Formula & Symmetry & System & Functional & Ionization potential [eV] \\
\hline
BaMg2As2 (100) surface & I4/mmm, No. 139 & 12.9 Å thick film & HSE06 & 4.12 \\
TlPS3 (110) surface & Immm, No. 71 & 10.2 Å thick film & PBEsol & 5.69 \\